Simulation summary

[harmonic transition-state theory on r2SCAN+rVV10//rev-vdW-DF2] step in which adsorbed AlH(CH3)2F and adsorbed TiF3 react to give adsorbed Ti(CH3)F3 and adsorbed AlH(CH3)F on Al-terminated Al3Ti(110) (remark: the same calculation in rev-vdW-DF2 missed its lab check on barriers): lg(k_rev/s⁻¹) at 300 °C, site-normalised, unit coverages = 4.0
[harmonic transition-state theory on rev-vdW-DF2] the reaction Ta(CH3)3Cl2* + Al(CH3)2* → Ta(CH3)3Cl* + Al(CH3)2Cl* on Al-terminated Al3Ta(110) (remark: this method missed its lab check on barriers; only an estimate, as no saddle converged): lg(k_rev/s⁻¹) at 300 °C, site-normalised, unit coverages = -6.9
[harmonic transition-state theory on r2SCAN+rVV10//rev-vdW-DF2] dissociation of adsorbed O3 into adsorbed O2 and O on Ru(0001) at an EtCp precoverage of 1.3 nm⁻², lateral cell area: 1.59 nm² (remark: the same calculation in rev-vdW-DF2 missed its lab check on clean surfaces' barriers; an adsorbed state may be short-lived; only a state on top of the layer, and a chemisorbed one may have been missed; no saddle, as the path falls straight to the products; may be too fast, as any rise to the separated fragments isn't counted; a reactant or product has no intact minimum; further bonds break past the saddle): lg(k_rev/s⁻¹) at 300 °C, site-normalised, unit coverages = 1.0
[harmonic transition-state theory on r2SCAN+rVV10//rev-vdW-DF2] the reaction Si2* → 2 Si* on Rh(211) (remark: the same calculation in rev-vdW-DF2 missed its lab check on barriers; the barrier may be too low, as DFT didn't follow the whole path; the slab's lower magnetic state isn't used): lg(k_rev/s⁻¹) at 300 °C, site-normalised, unit coverages = 4.5
[harmonic transition-state theory on r2SCAN+rVV10//rev-vdW-DF2] bond scission of adsorbed Mo(PF3)4 that gives Mo(PF3)3* and PF3* on Si-terminated MoSi2(112) with the tetragonal crystal structure (remark: the same calculation in rev-vdW-DF2 missed its lab check on barriers): lg(k_rev/s⁻¹) at 300 °C, site-normalised, unit coverages = 4.0
[harmonic transition-state theory on RPBE//rev-vdW-DF2] CN(ads) → C(ads) + N(ads) on Mo(110) covered with 10.7 O atoms nm⁻², lateral cell area: 1.12 nm² (remark: the layer rearranges into a higher form than its reference, and a lower one may exist; the layer has a lower arrangement that the search missed; the barrier may be far too high, as the path may not begin at the reactant's lowest pose; the surface itself rearranges): lg(k_rev/s⁻¹) at 300 °C, site-normalised, unit coverages = -8.0
[harmonic transition-state theory on optB88-vdW//rev-vdW-DF2] the reaction Cu(hfac)(vtms)* → Cu(vtms)* + hfac* on Cu(111), hfac: hexafluoroacetylacetonate, vtms: vinyltrimethylsilane, SiC5H12 (remark: the same calculation in rev-vdW-DF2 missed its lab check on barriers; a lower minimum than the products' lies just after the saddle): lg(k_rev/s⁻¹) at 300 °C, site-normalised, unit coverages = 13.1
[harmonic transition-state theory on optB88-vdW//rev-vdW-DF2] bond scission of adsorbed Nb(CH3)2Cl that gives Nb(CH3)Cl* and CH3* on the Si-terminated (10-12) surface of NbSi2 (remark: the same calculation in rev-vdW-DF2 missed its lab check on barriers): lg(k_rev/s⁻¹) at 300 °C, site-normalised, unit coverages = 3.5